Simulation summary

According to HSE06, a potassium-on-strontium substitution (site 1 of 2) in Ba1 O12 Sr3 Ti4 [P4/mmm, no. 123] (1 out of 6) has a computed gap between filled and empty levels of 0.000 eV.
At the HSE06 level, a germanium-on-bismuth substitution in Bi2 S1 Se2 [C2/m, no. 12] (1 out of 14) shows a computed gap between filled and empty levels of 0.418 eV, a net spin moment of the cell of 1 μB and a largest spin moment on one atom of 0.173 μB.
At the r2SCAN+D3(BJ) level, a tin-on-arsenic substitution in As1 Na1 Rb2 [P63/mmc, no. 194] (1 out of 8) shows a computed gap between filled and empty levels of 0.130 eV.
According to LDA, Cd5S2SeTe2 [Cm] has a computed gap between filled and empty levels of 0.195 eV and a computed widest gap near the Fermi level of 0.483 eV.
At the r2SCAN level, S substituting for Ge (site 1 of 3) in SiGe [P3m1] (1 in 12) shows a computed gap between filled and empty levels of 0.000 eV.
According to MGGAC, the neutral thorium vacancy in Co1 Sb1 Th1 [F-43m, no. 216] (48-atom simulation cell) has a computed gap between filled and empty levels of 0.085 eV.
At the HSE06+D3(BJ) level, neutral antimony on the sulfur site (6-fold site) in Bi2 S2 Sb4 Te7 [P3m1, no. 156] (45-atom simulation cell) (remark: doubtful: a missing or small moment may come from starting with too little spin, or none) shows a computed gap between filled and empty levels of 0.000 eV.
According to PBEsol+D3(BJ), a germanium-on-antimony substitution (site 3 of 4) in Bi2 Sb4 Se4 Te5 [P1, no. 1] (1 out of 8) has a computed gap between filled and empty levels of 0.000 eV.
At the GAM level, C2 S2 Sc3 Y1 [P3m1, no. 156] shows a computed gap between filled and empty levels of 0.000 eV.
At the LDA level, Al substituting for Si in SrSi2 [P4332] (1 in 16) shows a computed gap between filled and empty levels of 0.000 eV.
At the HSE06+D3(BJ) level, an antimony-on-selenium substitution (site 2 of 4) in Mo1 S1 Se2 Te1 W1 [P3m1, no. 156] (1 out of 12) (remark: doubtful: the moment doesn't fit the electron count, so bands are partly filled on this k-mesh) shows a computed gap between filled and empty levels of 0.000 eV, a net spin moment of the cell of 0.504 μB and a largest spin moment on one atom of 0.374 μB.
According to r2SCAN, a neutral Ga-on-In antisite (site 1 of 4) in In4GaAs5 [Cm] (30-atom cell) has a computed gap between filled and empty levels of 0.000 eV.
At the HSE06 level, Cd substituting for Ag in AgCu2PS4 [Pmn21] (1 in 4) shows a computed gap between filled and empty levels of 0.000 eV.
According to HSE06+D3(BJ), a tellurium-on-selenium substitution (3-fold site) in Bi10 Se3 [R-3m, no. 166] (1 out of 12) has a computed gap between filled and empty levels of 0.000 eV.
At the HSE06 level, a phosphorus-on-selenium substitution (site 3 of 3) in a sheet of S1 Se3 Zr2 (1 out of 18) shows a computed gap between filled and empty levels of 0.000 eV.
According to evGW0@r2SCAN, the neutral boron vacancy (site 1 of 2) in B2 Ba2 Cl1 O6 Y1 [P21/m, no. 11] (48-atom simulation cell) has a computed gap between filled and empty levels of 3.272 eV.